ordered ZnTe0.5Se0.5 in #160, Se-site F (F_Se) by HSE06 → transition level above valence band (+1/-1) 1.31 eV, transition level below conduction band (+1/-1) 0.24 eV
silver orthosilicate (Ag4SiO4) in #86, Ag-site Sr (Sr_Ag) by HSE06 (remark: further charges may be stable) → transition level above valence band (+1/-1) 1.69 eV, transition level below conduction band (+1/-1) 0.16 eV
M-type lutetium tantalate in #15, Ta-site vanadium by r2SCAN with HSE06 band edges (remark: further charges may be stable) → transition level above valence band (0/-1) 3.42 eV, transition level below conduction band (0/-1) 2.30 eV, transition level above valence band (-1/-2) 4.12 eV, transition level below conduction band (-1/-2) 1.60 eV
HgCd2Te3 in #36, Te on the Hg site (Te_Hg) by DD-RSH-CAM → transition level above valence band (+2/+1) 0.18 eV, transition level below conduction band (+2/+1) 1.22 eV, transition level above valence band (+1/0) 0.40 eV, transition level below conduction band (+1/0) 1.00 eV, transition level above valence band (0/-2) 1.29 eV, transition level below conduction band (0/-2) 0.11 eV